[PBEsol + SOC] orthorhombic Y₂HfN₃ (Immm): plasma frequency = 5.3 eV, root mean square electron velocity on the Fermi surface = 0.89 ×10⁶ m/s, electronic density of states N(E_F) for both spin directions = 0.18 per eV per atom, Eliashberg coupling constant λ = 0.37, electron–phonon transport coupling constant λ_tr = 0.43, energy below which phonons contribute 50% of the transport coupling constant λ_tr = 45 meV
[r2SCAN meta-GGA] rhombohedral BiCd₂SbO₆ (R3): rms thermal displacement of Bi atoms parallel to c at 298 K = 0.082 Å, root-mean-square displacement of bismuth perpendicular to the c axis at 298 K = 0.078 Å, rms thermal displacement of Cd atoms parallel to c at 298 K = 0.103 Å, root-mean-square displacement of cadmium perpendicular to the c axis at 298 K = 0.083 Å, rms thermal displacement of Sb atoms parallel to c at 298 K = 0.070 Å, root-mean-square displacement of antimony perpendicular to the c axis at 298 K = 0.061 Å